- theta-Al2O3, pair made of Si at the Al position and Si at the Al position (Si_Al–Si_Al), charge -1, spin 1/2, on the Al site with 4 O at a mean 1.77 Å and the Al site with 6 O at a mean 1.93 Å, about Cs symmetry, nucleus: Al with 4 O at 1.77 to 1.82 Å, 2.72 Å from the atom with the most spin, mean of 2 alike: PBEsol on HSE06 geometries (remark: this charge is never the stable one) ²⁷Al nuclear quadrupole coupling constant (NQCC) -2.85 MHz, spin-up minus spin-down electron count in the atom's Voronoi cell 0.145 electrons
- wurtzite AlN [P6_3mc], pair made of Hf at the Al position and Ga at the Al position (Hf_Al–Ga_Al), charge 0, spin 1/2, about C1 symmetry, nucleus: Al with 4 N at 1.87 to 1.90 Å, 5.33 Å from the atom with the most spin: DD-PBE0 on HSE06 geometries ²⁷Al nuclear quadrupole coupling constant (NQCC) 2.28 MHz, spin-up minus spin-down electron count in the atom's Voronoi cell 0.008 electrons